Formula	Space group	Functional	Lattice parameter a [Å]	Unit-cell parameter b [Å]	Unit cell dimension c [Å]	ρ [g cm⁻³]	Mean nearest-neighbour distance [Å]	Minimum first-shell coordination distance d_min of Sb [Å]
triclinic SbPbF7	P-1, No. 2	r²SCAN+rVV10	4.682	7.353	7.560	6.312	1.980	1.884